Q: What does a mean-field microkinetic model on rev-vdW-DF2 (worse than guessing on published processes) give for thermal ALD of Ru on Ru(0001) from Ru3(CO)12, then O2, then NH3 (doses: 10 Pa for 2 s then 100 Pa for 10 s then 100 Pa for 10 s, with 5 s purges) (remark: this model missed its lab check; the model has no sink for the precursor's carbon, so any that stays limits growth; rests on which adsorbates are assumed to crowd each other; the film may be impure)?
A: The lowest temperature of the ALD window (scanned from 50 to 400 °C) is 50 °C.

Task: estimate the RPBE//rev-vdW-DF2 result for MoF6 on Si-terminated tetragonal MoSi2(112) with 19.4 preadsorbed Mo atoms per nm² (simulation cell of 1.24 nm² in the surface plane) (remark: the same calculation in rev-vdW-DF2 missed its lab check on clean surfaces; the surface itself rearranges; the layer rearranges into a lower form than its reference; an adsorbed state may be short-lived).
Answer: adsorption energy (negative if bound) -3.99 eV

Q: What does r²SCAN+rVV10 give for 3L WS2 (AbA/BcB/AbA) (site letters run upward through the stack, cations lowercase and anions uppercase) (remark: not checked against measurements)?
A: The share of the conduction band minimum on layer 2 from the bottom is 0.00 % and the share of the conduction band minimum on layer 3 from the bottom is 50 %.

Task: estimate the rev-vdW-DF2 result for BO adsorbed on Si-terminated NbSi2(10-12).
Answer: net Bader charge on the adsorbate -1.19 e, work function change on adsorption (one adsorbate per 1.53 nm²) -0.07 eV and highest harmonic wavenumber of the adsorbate 1146 cm-1